{"formula": "Cu3Ge4Na2O12", "sg": "P-1, no. 2", "xc": "HSE06", "calculated Eg [eV]": 3.90}
{"formula": "NaLa(SO4)2 (sodium lanthanum sulfate)", "sg": "P-1, no. 2", "xc": "HSE06", "calculated Eg [eV]": 7.51}